MoSSe (P-6m2); r²SCAN+rVV10; hole effective mass m_h* harmonically averaged over directions 0.743 m_e
LiNbO3 (C2/m), +1.6% uniaxial strain along [010], other dimensions held; LDA (remark: doubtful); hole effective mass m_h* harmonically averaged over directions 1.404 m_e
AlB2InN4 (Pm); GLLB-SC; hole effective mass m_h* harmonically averaged over directions 0.713 m_e
LiCaHSnO4 (P21); PBE+D3(BJ) (remark: doubtful); hole effective mass m_h* harmonically averaged over directions 2.110 m_e